Calculated properties

With ωB97X-D3(BJ), we obtain for gaseous Fe(acac)2⁻ (quartet, anion of: bis(acetylacetonato)iron) a shortest center-to-ligand Fe-O distance of 1.907 Å, a longest Fe–O distance from the central atom to a ligand of 2.108 Å, a narrowest O–Fe–O angle of 86 deg and a largest oxygen–iron–oxygen bond angle of 117 deg.